AlCl3 in C2/m (+1.5% biaxial strain in the (001) plane) was studied in r²SCAN+D3(BJ), where its calculated E_gap equals 5.8 eV.